Q: What does r2SCAN+rVV10 give for amorphous Sn38In36Ga26 oxide (remark: a learned potential made the glass)?
A: The harmonic heat capacity at 500 K is 0.457 kJ/(kg K) and the harmonic heat capacity at 600 K is 0.472 kJ/(kg K).

Task: estimate the r2SCAN+rVV10 result for amorphous Ge32Sb26Te28Se14 (remark: a learned potential made the glass).
Answer: harmonic heat capacity at 500 K 0.242 kJ/(kg K) and harmonic heat capacity at 600 K 0.243 kJ/(kg K)